Si2CGe (P3m1), neutral Li interstitial, 32-atom cell, from the pure elements; DFT-r2SCAN (remark: doubtful: it includes the strain energy of another functional's geometry); ΔEf: 1.26 eV